First-principles data

Within HISS, a V_O–H complex near the interface of Al2O3 with As-terminated In0.5Ga0.5As(001) (1.8 Å into the amorphous Al2O3 from interface 1, the upper As-terminated (001) face of In0.5Ga0.5As against Al2O3) (remark: one site in one model; shallow levels aren't counted) is found to have a stable charge with the Fermi level at the VBM of In0.5Ga0.5As of 1 e and a stable charge with the Fermi level at the CBM of In0.5Ga0.5As of -1 e.
Within r2SCAN, the V_P-H complex near the interface of coherently strained In0.5Ga0.5As on InP(001) (2.3 Å into the InP from interface 1) (remark: one site in one model; shallow levels aren't counted) is found to have a stable charge with the Fermi level at the VBM of In0.5Ga0.5As of 2 e and a stable charge with the Fermi level at the CBM of In0.5Ga0.5As of 0.00 e.